DFT results

With DFT (LDA), we obtain for Sc4CuAgAl2 (P4/mmm, tetragonal) (+2% biaxial strain in the (001) plane) a lattice parameter a of 4.758 Å, a c lattice constant of 6.480 Å, a ρ_calc of 4.587 g/cm³, an average nearest-neighbor distance ⟨dNN⟩ of 2.864 Å, a minimum distance from Ag to its nearest neighbors of 2.907 Å and a longest Ag–X distance (X = first-shell neighbor) of 2.907 Å.

Calculations on BeAl (P-6m2) (at 12 GPa) with DFT (LDA) yield a lattice parameter a of 2.594 Å, a c lattice constant of 3.813 Å, a ρ_calc of 2.690 g/cm³, an average nearest-neighbor distance ⟨dNN⟩ of 2.424 Å, a minimum distance from Be to its nearest neighbors of 2.424 Å and a longest Be–X distance (X = first-shell neighbor) of 2.594 Å.

Calculations on MgCo6Si6 (P6/mmm, hexagonal) with DFT-PBEsol yield a N(E) within ~0.4 eV of EF of 0.526 states/eV per atom.

With PET-OMAD-S (machine-learned potential), we obtain for GaAlN2 (P3m1, trigonal) (+1.5% biaxial strain in the (0001) plane) an energy difference ΔE with respect to the unstrained lattice of 6.387 meV/atom and a mean in-plane stress (negative in compression) of 6.143 GPa.

Calculations on zinc-blende ZnS (+1.5% uniaxial strain along [111]) with HSE06@PBE yield a theoretical energy band gap of 3.3 eV. Experiment gives unstrained ZnS (sphalerite, F-43m) a band gap of 3.6 eV.

Calculations on β-pyrochlore RbOs2O6 (+1% biaxial strain in the (001) plane) with DFT-PBEsol yield a N(E) within ~0.4 eV of EF of 0.602 states/eV per atom, an energy difference ΔE with respect to the unstrained lattice of 2.110 meV/atom and a mean in-plane stress (negative in compression) of 2.458 GPa.

With AM05, we obtain for CoNiCu (C2, monoclinic) (-3% biaxial strain in the (010) plane) a cell volume per atom of 10 Å³/atom.

Calculations on hcp Mn (P63/mmc) with DFT-r2SCAN (remark: doubtful) yield an average electron speed at the Fermi level of 3.001 10⁵ m/s.

With SevenNet-l3i5 (machine-learned potential), we obtain for Cd3CuSn2O8 (Pm) a cell volume per atom of 13 Å³/atom.

With MACE-MPA-0 (machine-learned potential), we obtain for TaNbN2 (Imm2, orthorhombic) (remark: without LO-TO splitting) a top zone-centre optical mode of 557 cm⁻¹.

Calculations on BaLaMn2Sb4 (I4mm) with DFT-PBE yield a theoretical energy band gap of 0.0 eV.

With PET-OMat-S (machine-learned potential), we obtain for Mn5Co3N2 (Pmm2) a GH of 78.80 GPa and an E_VRH of 199.1 GPa.